1. rhombohedral SnGaInSrO6 (R3, no. 146): DFT (PBEsol) (remark: doubtful) hole eff. mass (directional harmonic avg.) 3.190 m0